r2SCAN with semicore states gives an In atom (bonded to 5 O at 2.09 to 2.24 Å) in low-density a-InGaZnO₄ (ρ = 4.75 g/cm³) (melt-quench model no. 2, without defects) (remark: such values missed their lab check, which had only other elements; a learned potential made the glass) a ¹¹⁵In quadrupole coupling C_Q (eQV_zz/h) of 90 MHz.